Calculated properties

AlNb4C2As (#187) | r2SCAN | ħω_p: 4.22 eV | Fermi-surface rms average of vF: 5.16 ×10⁵ m/s | ρλ: 15.4 ×10⁻¹⁶ Ω m² | lowest free-carrier plasma energy: 2.15 eV | ħω_p (max): 4.93 eV | resistivity scaling figure of merit ρλ for the best axis: 11.3 ×10⁻¹⁶ Ω m²
C7H12O6 (P21) | r2SCAN+rVV10 | ⟨q_Bader⟩(C): 0.59 e | ⟨q_Bader⟩(H): 0.25 e | ⟨q_Bader⟩(O): -1.19 e
Zr3Pt3As4 (I-43d) | r2SCAN | B/G ratio: 3.43 | longitudinal wave speed cL: 4.53 km/s | shear wave velocity: 2.07 km/s | mean sound velocity vm: 2.34 km/s | Debye temperature θD: 263 K | amorphous limit of the lattice thermal conductivity: 0.69 W/(m K)
C11H8BrHgI2N3O (#12) | r2SCAN+rVV10 | V/N: 14.2 Å³/atom
NiNb3P6O24 (#1) | r2SCAN+U | elastic tensor component C11: 117 GPa | elastic tensor component C12: 13.4 GPa | elastic tensor component C13: 38.5 GPa | elastic tensor component C22: 127 GPa | elastic tensor component C23: 42.5 GPa | elastic tensor component C33: 73.7 GPa
Bi2Ag2Ca (#11) | r2SCAN+rVV10 | V/N: 27.0 Å³/atom
La2CoPdN (P4/mmm) | r2SCAN (remark: metallic, and in good metals electrons carry most of the heat) | B/G ratio: 2.57 | longitudinal wave speed cL: 4.49 km/s | shear wave velocity: 2.27 km/s | mean sound velocity vm: 2.55 km/s | Debye temperature θD: 280 K | amorphous limit of the lattice thermal conductivity: 0.69 W/(m K)
Al2Ag5Sr (#71) | r2SCAN | unscreened Drude plasma frequency ħω_p: 5.75 eV | lowest unscreened intraband plasma energy over electric-field directions: 4.54 eV | energy of the lowest plasmon mode: 7.97 eV | −ε′/ε″ (633 nm): 2.0 | absorptance averaged over the solar spectrum in the opaque limit: 22 % | luminous transmittance of a 10 nm thick film: 41 %
Fe2PoCl8 (C2/m) | r2SCAN+U+rVV10 shifted to the HSE06 gap | computed energy difference ΔE (absorption onset minus band gap): 0.09 eV | direct absorption onset at α = 10 μm⁻¹: 3.40 eV | coefficient of direct absorption for 589 nm light: 0.00 per μm | η_max of an ideal 0.5 μm thick solar cell (direct transitions only): 11.5 %
C8H6N2O4 (#20) | r2SCAN+rVV10 | electron density-of-states effective mass: 14 mₑ | effective density of states in the conduction band at room temperature: 1.3e+21 per cm³ | energy separation between the two lowest conduction bands: 0.00 eV | hole effective mass mh*: 2.9 mₑ | hole density-of-states effective mass: 3.4 mₑ | effective valence band density of states (300 K): 1.6e+20 per cm³
SnRu2Sc (#123) | r2SCAN | ħω_p: 4.84 eV | Fermi-surface rms average of vF: 5.87 ×10⁵ m/s | ρλ: 12.6 ×10⁻¹⁶ Ω m² | lowest free-carrier plasma energy: 4.65 eV | ħω_p (max): 5.22 eV | resistivity scaling figure of merit ρλ for the best axis: 10.9 ×10⁻¹⁶ Ω m²
RuPdAl2 (P4/mmm) | r2SCAN | enthalpy of formation: -0.90 eV/atom
Sn4Ag2Sc3 (#12) | r2SCAN | Sc-3d N(EF) per eV per Sc atom: 0.64 | Ag-4d N(EF) per eV per Ag atom: 0.050 | Sn-5s N(EF) per eV per Sn atom: 0.026 | Sn-5p N(EF) per eV per Sn atom: 0.34
SnRu2Y2 (#71) | r2SCAN | reflectivity at 450 nm: 48 % | reflectivity at 550 nm: 52 % | reflectivity at 633 nm: 53 % | reflectivity at 650 nm: 54 %
AlTi2C MAX phase | r2SCAN | real part of the relative permittivity at 633 nm: 5.6 | imaginary part of the dielectric constant at a wavelength of 633 nm: 15
Pd2IrMg4 (#166) | r2SCAN | ⟨q_Bader⟩(Mg): 1.54 e | ⟨q_Bader⟩(Ir): -2.15 e | ⟨q_Bader⟩(Pd): -2.01 e